Computed values

MgCN₂ in Pnma, at 3 GPa | GGA-PBEsol | lowest optical phonon at the zone centre (negative if imaginary): 110.1 cm⁻¹ | mean lattice thermal conductivity at 300 K: 16.73 W/(m K) | mean lattice thermal conductivity at 300 K with a single isotope of each element: 17.26 W/(m K)